First-principles data

| crystal | symmetry | theory | shear modulus [GPa] | Young's modulus [GPa] | Poisson ratio | density [g/cm³] | hydrostatic bulk modulus [GPa] | universal anisotropy index |
|---|---|---|---|---|---|---|---|---|
| Al₄MgSr | P6/mmm, no. 191 | r2SCAN | 25.6 | 65.1 | 0.27 | 2.71 | 47.2 | 0.19 |
| Cr₂CaB₆ | Immm, no. 71 | r2SCAN | 170 | 391 | 0.15 | 4.16 | 184 | 0.28 |
| HfTb₂S₅ | Pnma, no. 62 | r2SCAN | 50.5 | 128 | 0.27 | 6.71 | 92.2 | 0.10 |
| Fe2AlSi | Pm-3m | r2SCAN | 140 | 351 | 0.25 | 6.44 | 235 | 0.14 |